Simulation summary

Ir3Zn (space group Imm2) by r2SCAN => E_f -0.12 eV atom⁻¹
cubic Fe13Pt3 (space group Pm-3m) by r2SCAN => E_f -0.16 eV atom⁻¹
MgCd2ZnSe4 (space group I-42m) by r2SCAN+rVV10 => E_f -0.92 eV atom⁻¹
trigonal MnGe2I6 (space group P-31m) by r2SCAN+rVV10 => E_f -0.48 eV atom⁻¹
TaCd8Zn7Si16P32 (space group I-4) by r2SCAN => E_f -0.29 eV atom⁻¹
ThRu2B2 (space group Fddd) by PBEsol => E_f -0.56 eV atom⁻¹
6-MnP4 (space group P-1) by r2SCAN => E_f -0.35 eV atom⁻¹
triclinic BiTiNbO6 (space group P1) by HSE06 => E_f -2.49 eV atom⁻¹
Nb3Si (space group I-4) by r2SCAN => E_f -0.45 eV atom⁻¹
In16SnAs15 (space group I-43m), no spin by r2SCAN+rVV10 => E_f -0.31 eV atom⁻¹
monoclinic Rb2Hf3Te6 (space group C2/m) by PBEsol => E_f -0.90 eV atom⁻¹
trigonal AuSb4Te7 (space group P-3m1) by r2SCAN+rVV10 => E_f -0.10 eV atom⁻¹
orthorhombic Ru63Pt (space group Fmm2) by r2SCAN => E_f 0.00 eV atom⁻¹
ZnTe (space group F-43m) by r2SCAN+rVV10 => E_f -0.53 eV atom⁻¹ [experiment: formation enthalpy = -0.609 eV/atom (298 K)]
monoclinic LaTa3O9 (space group P2_1/m) by HSE06 => E_f -3.01 eV atom⁻¹
Tl24PbZn7Cl40 (space group I-4m2) by HSEsol => E_f -1.13 eV atom⁻¹
rock-salt MgSe (space group Fm-3m) by r2SCAN => E_f -1.46 eV atom⁻¹ [experiment: formation enthalpy = -272 kJ/mol (NaCl type (B1), 298 K)]
monoclinic PbGe3S4 (space group Pm) by r2SCAN => E_f -0.34 eV atom⁻¹
tetragonal Nb2Sn (space group P4_2/mnm) by r2SCAN => E_f -0.12 eV atom⁻¹
rhombohedral ordered In0.5Ga0.5O (space group R-3m) by r2SCAN => E_f -1.64 eV atom⁻¹
orthorhombic Zr3AlN (space group Cmcm) by r2SCAN => E_f -1.09 eV atom⁻¹
orthorhombic Cu2SnTe2S (space group Cmc2_1) by HSE06+D3 => E_f -0.21 eV atom⁻¹
tetragonal Ca3LaPd4 (space group P4/mmm) by r2SCAN => E_f -0.70 eV atom⁻¹
beta-dicalcium silicate by r2SCAN+rVV10 => E_f -3.37 eV atom⁻¹ [experiment: formation enthalpy = -2307.5 kJ/mol, or -3.4165 eV/atom (β)]